DFT results

## KZrF5 [Immm, No. 71]
SG4 results
remark: doubtful: it includes the strain energy of another functional's geometry
ΔEf: -3.5 eV/atom